DFT results

Calculations on PbSnO3 (I4/m) with r2SCAN meta-GGA yield a magnetic moment of 0.00 μB per atom.
With r2SCAN meta-GGA, we obtain for Ti8V15O52(AsO4) (R3, #146) a magnetic moment of 0.00 μB per atom.
Calculations on Hg5Te4Se (R3m) with r2SCAN+rVV10 yield a magnetic moment of 0.00 μB per atom.
Calculations on Ti5Ir (C2/m) with r2SCAN meta-GGA (remark: the magnetic order is undecided) yield a magnetic moment of 0.00 μB per atom.
With r2SCAN+rVV10, we obtain for SrRuSi2 (P21/m) a magnetic moment of 0.00 μB per atom.
Calculations on Mg7CdZn16S24 (Pm, #6) with r2SCANh yield a magnetic moment of 0.00 μB per atom.
Calculations on CaV2O6 (calcium metavanadate) (Pbcn, #60) with r2SCAN meta-GGA yield a magnetic moment of 0.00 μB per atom.
With r2SCAN meta-GGA, we obtain for CrGeO2 (R-3m) a magnetic moment of 0.00 μB per atom.
Calculations on Er2SbSe (Pmmn, #59) with r2SCAN meta-GGA (remark: 4f moments left out) yield a magnetic moment of 0.00 μB per atom.
Calculations on La3Pd4P4 (Immm, #71) with r2SCAN meta-GGA yield a magnetic moment of 0.00 μB per atom.
Calculations on Cd15ZnO16 (Im-3m) with HSE06 hybrid DFT yield a magnetic moment of 0.00 μB per atom.
Calculations on Co2PdNb4S12 (C2/m, #12) with r2SCAN meta-GGA yield a magnetic moment of 0.00 μB per atom.
Calculations on In2TiO5 (indium titanate) (Pnma, #62) with r2SCAN meta-GGA yield a magnetic moment of 0.00 μB per atom.
Calculations on TlAsSe3 (P2_1, #4) with r2SCAN+rVV10 yield a magnetic moment of 0.00 μB per atom.
With r2SCAN meta-GGA, we obtain for YScAl (P6_3/mmc, #194) (remark: the magnetic order is undecided) a magnetic moment of 0.20 μB per atom.
Calculations on La2SnTe (I4_1/amd, #141) with r2SCAN+rVV10 yield a magnetic moment of 0.00 μB per atom.
Calculations on Y2NiIn8 (P4/mmm, #123) with r2SCAN meta-GGA yield a magnetic moment of 0.00 μB per atom.
With r2SCANh, we obtain for BiScS2 (P2_1/m, #11) a magnetic moment of 0.00 μB per atom.
Calculations on LuAg16B15Se32 (I-4, #82) with r2SCANh yield a magnetic moment of 0.00 μB per atom.
With r2SCAN meta-GGA, we obtain for Rb2AgIn7 (P4mm, #99) a magnetic moment of 0.00 μB per atom.
Calculations on ScAl2Ge (P4/mmm, #123) with r2SCAN+rVV10 yield a magnetic moment of 0.00 μB per atom.
Calculations on SrAlSiN3 (Pmn2_1, #31) with r2SCAN+rVV10 yield a magnetic moment of 0.00 μB per atom.
Calculations on Li5ReN4 (Pmmn, #59) with r2SCAN meta-GGA yield a magnetic moment of 0.00 μB per atom.
Calculations on PbNi2F6 (P-31m, #162) with r2SCAN+U (remark: the magnetic order is undecided) yield a magnetic moment of 0.00 μB per atom.
With r2SCANh, we obtain for Cu9Al27As17NSe18 (Pmm2, #25) a magnetic moment of 0.00 μB per atom.
Calculations on Sr3Al2Si2 (Immm) with r2SCAN meta-GGA yield a magnetic moment of 0.00 μB per atom.
With r2SCAN meta-GGA, we obtain for SrLaZnRuO6 (Pc, #7) a magnetic moment of 0.00 μB per atom.
Calculations on Cs2MgCl4 (I4/mmm) with r2SCAN meta-GGA yield a magnetic moment of 0.00 μB per atom.
Calculations on Cs2BaNb2O7 (Fmm2, #42) with r2SCAN meta-GGA yield a magnetic moment of 0.00 μB per atom.
Calculations on LuCu4Al8 (I4/mmm, #139) with r2SCAN meta-GGA yield a magnetic moment of 0.00 μB per atom.
Calculations on Ba4Ge2Te5Se3 (P1) with r2SCAN+rVV10 yield a magnetic moment of 0.00 μB per atom.
With HSE06 hybrid DFT, we obtain for Cs24Cr7NbO28 (P1, #1) (remark: the magnetic order is undecided) a magnetic moment of 0.05 μB per atom.